Simulation summary

We ran SCAN on Cr substituting for Cu in Cu3N (space group Pm-3m) (8.33% Cr) and found that its net magnetic moment of the simulation cell (spin only) is 4.952 μB. When Lu4SO7 (space group Cm) is calculated with r²SCAN+D4, the electron effective mass is 1.77 m_0. We ran r²SCAN+SOC on neutral B in an interstitial position in MgTi2Rh3 (space group P4/mmm) (24-atom cell, from the pure elements) and found that its defect formation energy is 1.54 eV. We ran DFT (r2SCAN) on Mo-site W in ZrMo2B4 (space group C2/m) (1 in 10) and found that its lattice constant a is 4.543 Å, its b-axis length is 13.92 Å, its unit-cell parameter c is 3.132 Å, its mean dopant-site bond length (CN = 7) is 2.373 Å and its ΔV_atom/V_atom is -0.004 %.